{"formula": "magnesium hafnate", "sg": "R-3", "xc": "r2SCAN", "shear modulus [GPa]": 82, "Young's modulus [GPa]": 211}
{"formula": "potassium tin trichloride", "sg": "Pna21", "xc": "r²SCAN+rVV10", "shear modulus [GPa]": 5, "Young's modulus [GPa]": 13}
{"formula": "Li7AlNb2O10", "sg": "P1", "xc": "r2SCAN", "shear modulus [GPa]": 69, "Young's modulus [GPa]": 173}
{"formula": "Cs2NaGdHF5", "sg": "Amm2", "xc": "r2SCAN", "shear modulus [GPa]": 19, "Young's modulus [GPa]": 47}